| compound | symmetry | system | theory | remark | [ρ(B) − ρ(0)]/ρ(0) (orbital, B ⊥ J, mean of three axes, Bλ = 100 T nm) [%] | [ρ(B) − ρ(0)]/ρ(0) (orbital, B ⊥ J, mean of three axes, Bλ = 1000 T nm) [%] | three-axis-averaged longitudinal orbital magnetoresistance at Bλ = 100 T·nm [%] | three-axis-averaged longitudinal orbital magnetoresistance at Bλ = 1000 T·nm [%] |
|---|---|---|---|---|---|---|---|---|
| YNi2B2 | C2/c | r2SCAN-relaxed structure, b < c < a | PBEsol + Boltzmann transport with a constant mean free path | not checked against measurements | 1.4 | 44 | 0.68 | 18 |
| ScIr3B | Pm-3m | cell and coordinates from the r²SCAN meta-GGA | HSE06 + Boltzmann transport with a constant mean free path | not checked against measurements | 0.33 | 19 | 0.33 | 18 |
| MgCu2-type SrAl2 | Fd-3m | cell and coordinates from the r²SCAN meta-GGA | r²SCAN with spin–orbit coupling + Boltzmann transport with a constant mean free path | not checked against measurements | 1.3 | 43 | 0.46 | 9.4 |
| BaOs4Sb12 | Im-3 | r2SCAN structure | r²SCAN + Boltzmann transport with a constant mean free path | not checked against measurements | 6.2 | 100 | 2.5 | 31 |
| WTe2 | Pmn21 | r2SCAN structure, axes a < b < c | r²SCAN with spin–orbit coupling + Boltzmann transport with a constant mean free path | not checked against measurements; without dispersion, so weakly bound layers or chains may lie too far apart; its Fermi surface is small, so slight doping could change this greatly | 4.5 | 170 | 1.1 | 12 |
| MgCu2 | Fd-3m | cell and coordinates from the r²SCAN meta-GGA | PBEsol + Boltzmann transport with a constant mean free path | not checked against measurements | 3.1 | 52 | 1.3 | 23 |
| Lu3Ir3Ga8 | Immm | r2SCAN-optimized geometry with lattice parameters a < b < c | r²SCAN + Boltzmann transport with a constant mean free path | not checked against measurements | 3.4 | 89 | 1.6 | 26 |
| PdP3 | Im-3 | cell and coordinates from the r²SCAN meta-GGA | r²SCAN with spin–orbit coupling + Boltzmann transport with a constant mean free path | not checked against measurements | 3.3 | 72 | 1.8 | 30 |
| Sr2Rh5B4 | Fmmm | r2SCAN structure, axes a < b < c | HSE06 + Boltzmann transport with a constant mean free path | not checked against measurements | 1.2 | 37 | 0.63 | 19 |
| Ba4Bi3 | I-43d | r2SCAN structure | HSE06 + Boltzmann transport with a constant mean free path | not checked against measurements; without dispersion, so weakly bound layers or chains may lie too far apart | 0.95 | 18 | 0.46 | 5.2 |
| orthorhombic Cu3Ge | - | r2SCAN-optimized geometry with lattice parameters a < c < b | r²SCAN with spin–orbit coupling + Boltzmann transport with a constant mean free path | not checked against measurements | 2.6 | 47 | 1.1 | 19 |
| hexagonal HfB2 | - | cell and coordinates from the r²SCAN meta-GGA | PBEsol + Boltzmann transport with a constant mean free path | not checked against measurements | 1.8 | 75 | 1.5 | 44 |
| MoP | P-6m2 | cell and coordinates from the r²SCAN meta-GGA | LAK + Boltzmann transport with a constant mean free path | not checked against measurements | 0.16 | 7.5 | 0.047 | 2.9 |
| LaNiSn2 | Cmcm | r2SCAN-optimized geometry with lattice parameters a < c < b | r²SCAN + Boltzmann transport with a constant mean free path | not checked against measurements | 2.1 | 47 | 0.94 | 18 |
| hcp Mg | - | cell and coordinates from the r²SCAN meta-GGA | r²SCAN + Boltzmann transport with a constant mean free path | not checked against measurements | 3.0 | 69 | 1.2 | 27 |
| L21 MgNi2Sn | - | cell and coordinates from the r²SCAN meta-GGA | r²SCAN + Boltzmann transport with a constant mean free path | not checked against measurements | 0.77 | 19 | 0.15 | 6.2 |
| LuAuAl | P-62m | cell and coordinates from the r²SCAN meta-GGA | r²SCAN + Boltzmann transport with a constant mean free path | not checked against measurements | 1.9 | 41 | 0.80 | 14 |
| TiCuSi | Pnma | r2SCAN-optimized geometry with lattice parameters b < a < c | PBEsol + Boltzmann transport with a constant mean free path | not checked against measurements | 1.5 | 44 | 0.92 | 26 |
| NaTl | P6_3/mmc | cell and coordinates from the r²SCAN meta-GGA | LAK + Boltzmann transport with a constant mean free path | not checked against measurements | 3.3 | 96 | 0.68 | 7.3 |
| PuNi3-type YIr3 | - | cell and coordinates from the r²SCAN meta-GGA | r²SCAN with spin–orbit coupling + Boltzmann transport with a constant mean free path | not checked against measurements | 2.6 | 70 | 1.1 | 19 |
| Ca3TlN | Pm-3m | r2SCAN structure | LAK + Boltzmann transport with a constant mean free path | not checked against measurements | 1.1 | 26 | 0.050 | 1.0 |
| B2 LuIr | Pm-3m | cell and coordinates from the r²SCAN meta-GGA | r²SCAN with spin–orbit coupling + Boltzmann transport with a constant mean free path | not checked against measurements | 4.8 | 97 | 0.34 | 2.4 |
| IrTe2 | C2/m | r2SCAN-relaxed structure, b < c < a | PBEsol + Boltzmann transport with a constant mean free path | not checked against measurements | 1.1 | 35 | 0.81 | 27 |
| CdMo6S8 | R-3 | cell and coordinates from the r²SCAN meta-GGA | LAK + Boltzmann transport with a constant mean free path | not checked against measurements | 1.4 | 35 | 0.96 | 23 |
| Lu2Zn17 | R-3m | cell and coordinates from the r²SCAN meta-GGA | HSE06 + Boltzmann transport with a constant mean free path | not checked against measurements | 4.5 | 94 | 2.4 | 33 |
| Tl2PdSe2 | Pbam | r2SCAN structure, axes c < a < b | r²SCAN with spin–orbit coupling + Boltzmann transport with a constant mean free path | not checked against measurements; without dispersion, so weakly bound layers or chains may lie too far apart; its Fermi surface is small, so slight doping could change this greatly; it has a gap, or nearly one, in some functional, so may be no metal | 3.4 | 200 | 0.18 | 1.9 |
| antiperovskite La3AlN | - | cell and coordinates from the r²SCAN meta-GGA | PBEsol + Boltzmann transport with a constant mean free path | not checked against measurements; without dispersion, so weakly bound layers or chains may lie too far apart | 1.3 | 30 | 0.48 | 6.7 |
| WAl4 | Cm | r2SCAN structure, axes c < a < b | r²SCAN with spin–orbit coupling + Boltzmann transport with a constant mean free path | not checked against measurements | 1.2 | 42 | 0.38 | 13 |
| B20 PtAl | P2_13 | cell and coordinates from the r²SCAN meta-GGA | LAK + Boltzmann transport with a constant mean free path | not checked against measurements | 1.5 | 72 | 0.37 | 11 |
| L12 TiRh3 | - | cell and coordinates from the r²SCAN meta-GGA | HSE06 + Boltzmann transport with a constant mean free path | not checked against measurements | 0.28 | 15 | 0.097 | 2.8 |
| Ca3Rh8B6 | Fmmm | r2SCAN-optimized geometry with lattice parameters a < b < c | LAK + Boltzmann transport with a constant mean free path | not checked against measurements | 2.3 | 62 | 0.52 | 9.3 |
| B32 LiCd | - | cell and coordinates from the r²SCAN meta-GGA | r²SCAN + Boltzmann transport with a constant mean free path | not checked against measurements | 0.52 | 19 | 0.34 | 10 |